Calculated properties

We ran RPBE on long-period superstructure epsilon-Cu₃Sn(010) (remark: on (010), next to Cu and Sn, at a higher saddle than the lowest, with the bond at 1.66 Å) and found that its RPBE energy of the O₂ dissociation transition state relative to the gas-phase molecule and clean surface is -0.03 eV.